First-principles data

Compound & Space group & Method & DOS at the Fermi level (SOC included) [per eV per atom] \\
\hline
hexagonal Y₃Mg₃PdPt₂ & No. 189 & r²SCAN & 0.79 \\
Zr5Sn3Te & P63/mcm & r²SCAN & 0.32 \\